Calculated properties

CsAu₃ (R3̄m), wavelength: 633, thickness: 10 / PBEsol, for the best-conducting or the mean polarisation (remark: above a zero of ε1 at 4.23 eV that is too damped to count) / lowest plasmon resonance energy (max-conductivity or avg. polarization): 17.15 eV
Li₂HgIn₂ (I4/mmm) / r2SCAN+rVV10, for the best-conducting or the mean polarisation / lowest plasmon resonance energy (max-conductivity or avg. polarization): 10.90 eV
Li₅Pt₃Sb₄ (P4̄3m) / r2SCAN, for the best-conducting or the mean polarisation / lowest plasmon resonance energy (max-conductivity or avg. polarization): 15.37 eV
CaPd3P (Pm-3m), wavelength: 800, thickness: 10 / PBEsol, for the best-conducting or the mean polarisation (remark: above a zero of ε1 at 1.53 eV that is too damped to count) / lowest plasmon resonance energy (max-conductivity or avg. polarization): 11.32 eV
KW₂O₆ (Fm3̄m) / r2SCAN, for the best-conducting or the mean polarisation / lowest plasmon resonance energy (max-conductivity or avg. polarization): 1.98 eV
YAu₃ (Pmmn) / r2SCAN, for the best-conducting or the mean polarisation / lowest plasmon resonance energy (max-conductivity or avg. polarization): 11.84 eV
Li₂Hg₃ (P4/mbm) / r2SCAN, for the best-conducting or the mean polarisation / lowest plasmon resonance energy (max-conductivity or avg. polarization): 7.30 eV
Th₂IrC₂ (I4/mmm) / r2SCAN, for the best-conducting or the mean polarisation / lowest plasmon resonance energy (max-conductivity or avg. polarization): 5.87 eV
Li₉Hg (R3̄m) / r2SCAN, for the best-conducting or the mean polarisation / lowest plasmon resonance energy (max-conductivity or avg. polarization): 7.27 eV
MgPd₄Ga₃ (Im3̄m) / r2SCAN, for the best-conducting or the mean polarisation / lowest plasmon resonance energy (max-conductivity or avg. polarization): 12.95 eV
MgCu₄Sn (F4̄3m) / r2SCAN, for the best-conducting or the mean polarisation (remark: above a zero of ε1 at 0.58 eV that is too damped to count) / lowest plasmon resonance energy (max-conductivity or avg. polarization): 13.67 eV
Zr₄GeP₃ (Pm3̄m) / r2SCAN, for the best-conducting or the mean polarisation / lowest plasmon resonance energy (max-conductivity or avg. polarization): 18.63 eV